Calculated properties

At the PBEsol on HSE06 bands level, electrons in GaS [R-3m] (remark: Along at least one direction, the mobility isn't converged) shows an effective DOS N_eff (T = 300 K) of 4.3 ×10¹⁹ per cm³, a model-predicted Seebeck coefficient α at a doping level of 1e18 cm⁻³ and T = 300 K of -490 uV/K, a modelled peak thermoelectric power factor at 300 K of 21 μW/(cm K²), an optical permittivity ε_opt of 5.80, a static dielectric constant ε0 of 8.1 and a high-energy cut-off of the phonon spectrum of 46 meV.